Computed values

crystal; system; functional; remark; per-molecule reaction energy ΔEr (from the uncoated surface and gaseous reactant, ΔEr < 0 favorable) [eV]; substrate work function before coating [eV]
Cu(111) (clean surface); ordered monolayer of the amine C10H6F17N (R-NH2 → RNH2*, R = 1H,1H,2H,2H-perfluorodecyl), 3.64 molecules per nm², 2 per cell; BEEF-vdW on rev-vdW-DF2 geometries; not checked against measurements; -1.17; 4.97